First-principles data

Crystal	Symmetry	Method	Incompressibility [GPa]	expt.
trigonal CuCdZnO3	P3m1	SevenNet-l3i5 (machine-learned potential)	113	-
trigonal YCd2Ge2	P-3m1	PET-MAD-S 1.6 (machine-learned potential)	65	-
hexagonal Na2ThF6	P-62m	SevenNet-0 (machine-learned potential)	50	-
cubic Al4PN3	P-43m	PBE	149	-
monoclinic Ca3ZnCu2O6	P2/m	SevenNet-0 (machine-learned potential)	114	-
trigonal S	P3121	PBE	6	S (orthorhombic, Fddd): bulk modulus 7.7 GPa
InAlSe3	Cm	SevenNet-l3i5+D3(BJ) (machine-learned potential)	51	-
TaSi4C5	Imm2	PET-MAD-S 1.6 (machine-learned potential)	208	-